Within r²SCAN, TlCuAsO4 (space group C2/c) is found to have an elastic tensor component C46 of 1.5 GPa.

Na2CaCeSe4 (space group P2/m) was studied in r²SCAN+rVV10, where its elastic tensor component C44 equals 23.0 GPa, its elastic tensor component C55 equals 23.4 GPa, its elastic tensor component C66 equals 27.8 GPa, its elastic tensor component C15 equals -6.9 GPa, its elastic tensor component C25 equals 6.2 GPa and its elastic tensor component C35 equals -0.7 GPa.

Cu2HgSiSe2S2 (space group C2) was studied in r²SCAN, where its elastic tensor component C46 equals -1.5 GPa.

NaNd3GeS7 (space group P6_3) was studied in r²SCAN, where its elastic tensor component C11 equals 112 GPa, its elastic tensor component C12 equals 37.4 GPa, its elastic tensor component C13 equals 52.2 GPa, its elastic tensor component C33 equals 97.8 GPa and its elastic tensor component C44 equals 42.2 GPa.

Within r²SCAN, Ca3YPt8 (space group R3m) is found to have an elastic tensor component C11 of 250 GPa, an elastic tensor component C12 of 111 GPa, an elastic tensor component C13 of 102 GPa, an elastic tensor component C33 of 260 GPa, an elastic tensor component C44 of 59.4 GPa and an elastic tensor component C14 of -14.1 GPa.

ordered ScAs0.8P0.2 (space group I4/m) was studied in r²SCAN, where its elastic tensor component C11 equals 196 GPa, its elastic tensor component C12 equals 49.4 GPa, its elastic tensor component C13 equals 36.5 GPa, its elastic tensor component C33 equals 208 GPa, its elastic tensor component C44 equals 50.0 GPa and its elastic tensor component C66 equals 63.0 GPa.

Within r²SCAN, PdF4 (palladium tetrafluoride) (space group Fdd2) is found to have an elastic tensor component C11 of 74.5 GPa, an elastic tensor component C12 of 51.2 GPa, an elastic tensor component C13 of 22.3 GPa, an elastic tensor component C22 of 95.8 GPa, an elastic tensor component C23 of 32.4 GPa and an elastic tensor component C33 of 36.0 GPa.

TbO(OH) (terbium oxyhydroxide) (space group P2_1/m) was studied in r²SCAN, where its elastic tensor component C46 equals 11.1 GPa.

MnSnO4 (space group Cmmm) was studied in r²SCAN+U, where its elastic tensor component C44 equals 102 GPa, its elastic tensor component C55 equals 143 GPa and its elastic tensor component C66 equals 38.9 GPa.

RbC6HO4Cl2·2H2O (space group P21/c) was studied in r²SCAN+rVV10, where its elastic tensor component C46 equals 0.1 GPa.

Sn4TeSe2S (space group P2/m) was studied in r²SCAN+rVV10, where its elastic tensor component C44 equals 49.4 GPa, its elastic tensor component C55 equals 49.7 GPa, its elastic tensor component C66 equals 33.6 GPa, its elastic tensor component C15 equals -23.1 GPa, its elastic tensor component C25 equals 21.8 GPa and its elastic tensor component C35 equals 0.5 GPa.

Within r²SCAN, Zr2IrGa2 (space group P4/mnc) is found to have an elastic tensor component C11 of 278 GPa, an elastic tensor component C12 of 102 GPa, an elastic tensor component C13 of 84.1 GPa, an elastic tensor component C33 of 226 GPa, an elastic tensor component C44 of 113 GPa and an elastic tensor component C66 of 95.8 GPa.